DFT results

LuFe2 (Fd-3m), neutral Lu-on-Fe antisite, 24-atom cell / GGA-PBEsol / average outward relaxation of the first-neighbor shell around the defect: 0.113 Å / maximum host-atom displacement Δr_max: 0.113 Å
Nb2CN (#164) / GGA-PBEsol / cell volume per atom: 10.6 A^3/atom
YScN2 (#12), (010) facet, slab thickness = 6.6 Å / GGA-PBEsol / γ_surf: 2.26 J m⁻²
InGaSb2 (Cm) / GGA-PBEsol / electronic density of states near the Fermi level (within about 0.2 eV): 0.394 states/eV per atom / average Fermi velocity: 9.065 10⁵ m/s
marshite (copper iodide), (110) facet, slab thickness = 18.9 Å / HSE03 / calculated band gap Eg: 2.62 eV [measured: bulk CuI (F-43m): band gap 3.1 eV (approximate value)]
CsNa2BO3 (#59), (100) facet, slab thickness = 8.8 Å / PBE+D3(BJ) / EA: 2.32 eV
Mg3Zn2CdO6 (P31m), (10-10) surface, 10.0 Å film / PBE+D3 / EA: 4.17 eV
Sn2CGe (#160) / GGA-PBEsol / calculated band gap Eg: 0.00 eV
alpha-strontium disilicide, (001) facet, slab thickness = 8.1 Å / WC / work function Φ: 3.36 eV
Ti3Nb3Al2C4 (#156), substitutional N on the C site (site 2 of 4), dopant: N, 25% / WC / electronic density of states near the Fermi level (within about 0.4 eV): 0.303 states/eV per atom
Ni2Si (Pnma) / vdW-DF-cx / electronic density of states near the Fermi level (within about 0.4 eV): 0.421 states/eV per atom
Si2CGe (#160), neutral Li at an interstitial site, periodic cell with 32 atoms / DFT-LDA / electronic density of states near the Fermi level (within about 0.4 eV): 0.238 states/eV per atom
Mg2Cu3Si (#194) / r²SCAN / enthalpy of formation: -0.25 eV/atom
chalcopyrite copper indium diselenide, (110) facet, slab thickness = 8.2 Å / GGA-PBEsol / mean nearest-neighbour distance: 2.403 Å / vertical distance between the film's topmost and bottommost nuclei: 6.647 Å / minimum atomic pair distance r_min: 2.307 Å
GeBiSbTe4, neutral Te vacancy (next to 3 Bi and 3 Ge) in a sheet, periodic cell with 28 atoms / GGA-PBE (remark: doubtful) / EA: 4.32 eV
zinc-blende GaP (F-43m) / GGA-PBEsol / lattice constant a: 5.436 Å [measured: a = 5.45 Å (zincblende, table headed low temperature)]
LiNbO3-type manganese titanate, substitutional Ag on the Mn site, 1 in every 8 substituted / TPSS / net μ_spin per cell: 3.999 Bohr magnetons / max. atomic spin moment ms: 4.206 Bohr magnetons
copper indium telluride (#12), (010) facet, slab thickness = 8.3 Å / GGA-PBEsol (remark: doubtful: it includes the strain energy of another functional's geometry) / γ_surf: 0.44 J m⁻²
AlAs, (110) film, about 14 Å thick / GGA-PBE / ionization potential (IP): 5.32 eV
MgAl3 (#65), substitutional Ga on the Mg site, 1 in every 8 substituted / GGA-PBEsol / lattice constant a: 5.850 Å / lattice parameter b: 8.151 Å / length of lattice vector c: 2.911 Å / average nearest-neighbor distance at the 12-coordinate dopant site: 2.884 Å / relative change in volume per atom: -0.870 %
Zr2N (P42/mnm), P substituting for N, 1 in 8 / MACE-MPA-0 (machine-learned potential) / substitutional energy: 1.84 eV
hcp aluminum (#194) / GGA-PBE / electronic density of states near the Fermi level (within about 0.4 eV): 0.425 states/eV per atom / maximum phonon frequency at Γ (simulation cell): 302.6 cm^-1
ordered W0.25Mo0.75S2 (#25) / optB88-vdW / calculated maximum gap around the Fermi energy: 0.779 eV / calculated occupied-unoccupied gap: 0.779 eV
Ta2NbSi6 (#21) / PET-OMAD-S (machine-learned potential) / cell volume per atom: 14.3 A^3/atom
α-MnS (Fm-3m), P substituting for S, 1 in 16 / PET-OMat-S (machine-learned potential) (remark: not the ground state) / substitutional energy: 0.48 eV
MgGdGa (P-62m), (10-10) surface, 18.8 Å film / GGA-PBEsol / net magnetic moment μ: 2.41 μ_B/atom
Hf3ZrS5Se3 (Pm), Cl substituting for S (site 3 of 5), 1 in 10 / GGA-PBE (remark: doubtful) / net μ_spin per cell: 0.000 Bohr magnetons / max. atomic spin moment ms: 0.000 Bohr magnetons
ordered W0.5Mo0.5Te2 (#51), sheet, 2-layer / DFT-LDA (remark: doubtful) / hole effective mass (harmonic mean over directions): 0.568 mₑ
LiNCO (#8) / PBE0@PBE / calculated band gap Eg: 6.98 eV
ordered PtSi0.75Ge0.25 (#6) / MACE-MPA-0 (machine-learned potential) / incompressibility: 182 GPa
ordered Sn0.5Ge0.5Se (#26), sheet, 2-layer / rev-vdW-DF2 / calculated band gap Eg: 0.79 eV
TaNb2Al9 (Immm), (001) surface, 5.7 Å film / r²SCAN / work function Φ: 4.43 eV